Formula & Functional & Remark & Result \\
\hline
amorphous germanium-antimony-tellurium (18 at.% Ge, 19 at.% Sb and 63 at.% Te) & r2SCAN+rVV10 & a learned potential made the glass & volumetric mass density 5.70 g/cm^3 \\
a-ITZO (Sn:Zn:In = 75:14:11) & r2SCAN+rVV10 & a learned potential made the glass; this method failed its lab check; its conductivities tend to be low & vibrational thermal conductivity at 100 K in the Allen–Feldman model 0.449 W/m·K; vibrational thermal conductivity at 150 K in the Allen–Feldman model 0.599 W/m·K; vibrational thermal conductivity at 200 K in the Allen–Feldman model 0.704 W/m·K; vibrational thermal conductivity at 250 K in the Allen–Feldman model 0.778 W/m·K; vibrational thermal conductivity at 400 K in the Allen–Feldman model 0.893 W/m·K; vibrational thermal conductivity at 500 K in the Allen–Feldman model 0.928 W/m·K \\
a-SiN$_{1.083}$ (2.627 g/cc) & r2SCAN & a learned potential made the glass & dielectric constant κ (static) 9.714 \\
amorphous arsenic-tellurium-selenium (17 at.% As, 64 at.% Te and 19 at.% Se) & r2SCAN+rVV10 & a learned potential made the glass; this method failed its lab check; its conductivities tend to be low & κ$_{AF}$ at 300 K 0.134 W/m·K; thermal diffusivity α at 300 K 0.112 mm²/s \\
amorphous Zn43In33Ga24 oxide & r2SCAN+rVV10 & a learned potential made the glass & high-frequency dielectric constant 4.21; static dielectric constant κ 14.2 \\
a-C:H (22 at.% H, 2.063 g/cc) & r2SCAN+rVV10 & a learned potential made the glass & P 1.8 GPa \\
a-Si$_2$Se$_3$ & r2SCAN+rVV10 & a learned potential made the glass; this method failed its lab check; its conductivities tend to be low & vibrational thermal conductivity at 600 K in the Allen–Feldman model 0.187 W/m·K \\
a-C:H (49 at.% H, 1.536 g/cc) & r2SCAN+rVV10 & a learned potential made the glass & glass-limit thermal conductivity at 300 K from Cahill's formula 1.6 W/m·K; glass-limit thermal conductivity from Cahill's formula for T ≫ Θ$_D$ 2.2 W/m·K; speed of sound (longitudinal) 7.34 km s⁻¹; transverse sound velocity 3.78 km s⁻¹ \\